First-principles data

At the HSE level, a F$_{i}$ center in zinc-blende BP shows a nearest-neighbour F–B distance, charge state +1 of 1.46 Å and a nearest-neighbour F–B distance, charge state 0 of 1.42 Å. At the r²SCAN level, F on C's site in B4C (space group Cm) (on the 2a site with 4 B neighbours at a mean 1.56 Å) shows a nearest-neighbour F–B distance, charge state +3 of 1.61 Å, an off-center distance of the F dopant, charge state +3 of 0.26 Å, a nearest-neighbour F–B distance, charge state +1 of 1.47 Å, an off-center distance of the F dopant, charge state +1 of 0.72 Å, a nearest-neighbour F–B distance, charge state -1 of 1.35 Å and an off-center distance of the F dopant, charge state -1 of 1.01 Å. At the DD-RSH-CAM level, a F$_{i}$ center in cubic BAs shows a nearest-neighbour F–B distance, charge state +1 of 1.44 Å, a nearest-neighbour F–B distance, charge state 0 of 1.39 Å and a nearest-neighbour F–As distance, charge state -1 of 2.11 Å. At the r²SCAN level, F on N's site in BN (space group F-43m) shows a nearest-neighbour F–B distance, charge state +1 of 1.70 Å and an off-center distance of the F dopant, charge state +1 of 0.12 Å.